Simulation summary

A surface Mo atom (bonded to 10 Mo, and to C of the adsorbate; 0.1 Å above the adsorbate-free surface's top heavy atom; one of 2 alike) beside reacted CO2 (split into O (on Mo) and CO (on Mo)) on pristine Mo(110) (coverage 0.89 × 10¹⁴ cm⁻²) was studied in r2SCAN+rVV10 (remark: other products may be lower), where its Mo-Mo bond length (min) equals 2.67 Å, its longest Mo–Mo bond length equals 3.19 Å and its Mo(surface)-C(adsorbate) bond distance equals 1.99 Å.